First-principles data

Compound & Theory & Hirshfeld charge on Mo in the product [e] \\
\hline
vapor-phase oxidative addition (OA) step Mo(CO)5 + H2O → MoH(OH)(CO)5 & ωB97X-D3(BJ) & 0.31 \\